Simulation summary

## SnSSe (space group P63mc), In substituting for Sn, 1 in 8
LDA results
theoretical HOMO-LUMO energy gap ΔE_HL: 0.000 eV

## Sc2PdSi2, (100) thin film, about 13 Å thick (on the ordered crystal's own axes), with Zr for the outermost Sc
GGA-PBEsol results
average nearest-neighbour interatomic distance: 2.545 Å
geometric thickness (center to center of the outermost atoms): 11.53 Å
shortest interatomic distance between a substituted site and the remainder of the film: 2.737 Å

## HfPt2NiSi4 (space group Pm), neutral Pt vacancy (10-fold site), 32-atom cell, from the pure elements
r²SCAN results
remark: doubtful: the cell isn't fully relaxed
defect formation energy: 1.04 eV

## fluorite-type HgF2, Zn substituting for Hg, 1 in 16
PET-OMat-S (machine-learned potential) results
energy of substitution: -2.35 eV

## W2CoPt (space group #139), (100)-oriented surface, 3.8 Å film
r²SCAN results
WF: 4.64 eV

## RbLi2SbBr6 (space group #148), Pb substituting for Sb, 1 in 4
GGA-PBEsol results
remark: doubtful: the moment doesn't fit the electron count, so bands are partly filled on this k-mesh
cell spin magnetic moment: 0.762 μB
max. atomic spin moment m_s: 0.115 μB

## Cu2ZnSiSe4 (space group #31), Nb substituting for Si, 1 in 4
r²SCAN results
cell spin magnetic moment: 1 μB
max. atomic spin moment m_s: 0.729 μB

## KIn2F7 (space group #65)
GGA-PBEsol results
bulk modulus B: 77 GPa

## CrCo2Zn2 (space group #139), neutral vacant Zn site, 25-atom cell
r²SCAN results
density of states N(E) averaged over approximately E_F ± 0.4 eV: 0.767 states/eV per atom

## SrFeCoSi2 (space group #119), (100)-oriented surface, 5.9 Å film
PBEsol+DMFT results
highest long-lived on-site d-electron moment in the paramagnetic (PM) phase: 1.581 μB
largest unscreened (instantaneous) d-shell local moment: 2.109 μB

## CrCo4 (space group #87), (110)-oriented surface, 7.7 Å film
GGA-PBEsol results
remark: doubtful
surface energy per unit area: 3.43 J m-2

## fluorite-type PtAl2, Bi substituting for Pt, 1 in 16
GGA-PBEsol results
density of states N(E) averaged over approximately E_F ± 0.4 eV: 0.363 states/eV per atom